DFT results

| compound | system | functional | remark | BE(Hf 4f7/2) relative to E_vac of the surface prior to adsorption (single-line experimental calibration) [eV] |
|---|---|---|---|---|
| amorphous HfO2 surface at a coverage of 6.7 F atoms per nm² | surface Hf atom (bonded to 5 O and F, and to N of the adsorbate; 3.4 Å below the adsorbate-free surface's top heavy atom) beside intact adsorbed SiMe2(NMe2)2, θ = 0.84 nm⁻² | PBEsol ΔSCF on r²SCAN+rVV10 geometries | its lab check passed, but had no case like this; one small patch, and a learned potential made the glass; the surface is metastable, as it has a lower form; its calibration, in a metal, may not carry over; less sure for a transition metal in a compound | 21.96 |
| bare Ge(100), with buckled dimers (p(2×2)) | Hf atom (in C6H18HfN3; bonded to 2 N and 2 H, and to 2 Ge of the surface) of the adsorbed product of the step Hf(NMe2)3* → Hf(NMe2)2* + NMe2* (earlier: Hf(NMe2)4 dissociates at its bond to NMe2), coverage 0.78 per nm² | HSE06 ΔSCF on r²SCAN+rVV10 geometries | its lab check passed, but had no case like this; its calibration, in a metal, may not carry over; the product may have lower forms; less sure, as electrons probably drifted into a level that the hole pulls down; less sure for a transition metal in a compound | 20.85 |